Simulation summary

formula & space group & system & functional & median free path (heat carriers) [nm] & median speed (heat carriers) [km/s] & median lifetime (heat carriers) [ps] \\
\hline
alumina & C2/m & calculated at 300 K & r²SCAN & 110 & 5.8 & 20 \\
Ga3AlN4 & P-43m & at 600 K & r²SCAN & 120 & 4.3 & 26 \\